Calculated properties

formula & space group & system & method & remark & E_vac − E_VBM [eV] \\
\hline
(11-20) In3AlN4 surface & P3m1 & d_slab = 3.4 Å & PBE & - & 5.62 \\
MgCl2 & Pmma & free-standing 2D crystal, number of layers: 1 & TPSS & - & 7.64 \\
HfZrSe4 & P2/c & sheet, 2 layers & rev-vdW-DF2 & - & 5.69 \\
(110) GaAlP2 surface & Pmc21 & d_slab = 10.0 Å & PBE+D3 & - & 5.46 \\
MgHf2O5 & Cmcm & (001) surface, 10.5 Å film & PBE & - & 5.43 \\
BN & P-6m2 & free-standing 2D crystal, 2-layer slab & optB88-vdW & doubtful & 6.17 \\
(010) monoclinic KO3Cl surface & P21/m & d_slab = 16.8 Å & PBE+D3 & - & 6.75 \\
InGaN2 & - & (010)-oriented film, ~12 Å thick, indexed on the ordered crystal's axes & rSCAN & - & 5.36 \\
PbSnTe2 & - & (110)-oriented film, thickness ≈ 10 Å, indexed as {100} in the underlying cubic cell, Ge substituted for the outermost Sn & LDA & - & 4.80 \\
BO2N & Pmm2 & free-standing 2D crystal, number of layers: 1 & HSE06@PBE & doubtful & 8.66 \\
Y4InN5 & Immm & (010) surface, 9.7 Å film & optB88-vdW & - & 3.75 \\
Sc2InAlN4 & C2/m & (010) surface, 4.8 Å film & LDA & - & 3.93 \\